{"compound": "C replacing O near the amorphous SiO2/amorphous InGaZnO4 interface (structural model 2)", "system": "a-InGaZnO4 side of interface 1, d = 6.6 Å", "method": "TASK", "remark": "one site in one model; a metastable level in HSE06; the glass itself may hold the carrier; includes a wider rearrangement of the stack; an unsure charge correction; the same calculation in HSE06 missed its lab check", "(+3/+2) charge transition level above the VBM of amorphous InGaZnO4 [eV]": 0.89}
{"compound": "amorphous InGaZnO4 of low density (4.75 g/cm³)", "system": "In atom (neighbours O at 2.01, 2.03, 2.07 and 2.10 Å; nearest metal Ga at 3.30 Å; 4.75 Å from the defect) at an O vacancy holding one H (charge 0; as H on metal; the missing O was bonded to 2 In and 1 Ga; nearest metals Ga at 1.7 Å, In at 2.7 Å, Zn at 3.3 Å, Ga at 3.3 Å and In at 3.4 Å)", "method": "LAK on r2SCAN geometries", "remark": "not checked against measurements; a learned potential made the glass; the isotropic part lacks core polarization", "isotropic ¹¹⁵In HFCC [MHz]": 49.9, "smallest-magnitude principal value of the ¹¹⁵In hyperfine tensor [MHz]": 48.9, "¹¹⁵In HFCC (intermediate-magnitude principal component) [MHz]": 49.7, "principal ¹¹⁵In hyperfine coupling constant of greatest magnitude [MHz]": 51.0}
{"compound": "anatase-type TiO2 containing 1 interstitial H and 1 Ti-site Y for every 16 formula units", "system": "min-energy config. found, stress = 0, SG Pm", "method": "DFT (PBEsol)", "remark": "not checked against measurements", "lowest Γ-point optical phonon frequency (49-atom cell, no LO-TO splitting) [cm-1]": 57, "max. optical phonon freq. at Γ (49-atom cell, no NAC) [cm-1]": 3434}
{"compound": "conversion of adsorbed NH3 and adsorbed oxygen into adsorbed NH2 and adsorbed OH on Ru(10-15)", "method": "RPBE//rev-vdW-DF2", "remark": "not checked against measurements", "surface reaction energy ΔE, each adsorbate in its own cell [eV]": -0.18}
{"compound": "a-SiO2 slab with 4.1 surface OH per nm²", "system": "tricarbonyl(2,3-dimethylbutadiene)ruthenium adsorbed on a full inhibitor layer of (dimethylamino)trimethylsilane (bound by SiMe3(NMe2) + H* → SiC3H9* + C2H7N; 2.8 per nm²), 1.45 nm² of surface per supercell", "method": "transition-state theory on HSE06-D3(BJ)//r2SCAN+rVV10", "remark": "not checked against measurements; one patch of a glass that a learned potential made; the slab has a lower form; with estimated vibrations", "decadic logarithm of the molecular desorption rate constant in s⁻¹ at 150 °C": 12.5}
{"compound": "4H-silicon carbide", "system": "Si_{C} center, 4H polytype, charge +1, spin 1/2, on the quasi-cubic site of C, about C1 symmetry, nucleus: Si with 3 C at 1.85 to 1.88 Å and 1 Si at 2.20 Å, 2.2 Å from the atom with the most spin", "method": "r2SCAN on HSE06 geometries", "Voronoi atomic spin population ρ [electrons]": 0.069}
{"compound": "aqueous conversion of [Hf(H3SiO4)(OH)5]²⁻ (octahedral, singlet, ligand bound by 1 O, protonated at O ×3) to [Hf(H2SiO4)(OH)4]²⁻ (octahedral, singlet, ligand bound by 2 O, protonated at O ×2)", "system": "balanced by liquid water; ligand, in any protonation state: silicate", "method": "PBE0-D3(BJ)/SMD//B3LYP-D4 with no outer waters", "remark": "not checked against measurements", "standard Gibbs energy difference (products − reactants) at 25 °C [kJ mol⁻¹]": 16.4}
{"compound": "CH3CH2OH* → CH3CHOH* + H* on Mo(110) precovered with 10.7 F/nm²", "system": "slab area 1.12 × 10⁻¹⁴ cm² per cell", "method": "harmonic transition-state theory on r2SCAN+rVV10//rev-vdW-DF2", "remark": "the same calculation in rev-vdW-DF2 missed its lab check on clean surfaces' barriers; the layer has a lower arrangement that the search missed; the barrier may be too high, as the path starts above the reactants' lowest state; the layer rearranges into a higher form than its reference, and a lower one may exist; any barrier to entering the layer is left out", "log₁₀ of the reaction probability per gas-surface collision at 300 °C, without blocking by the layer": -2.6}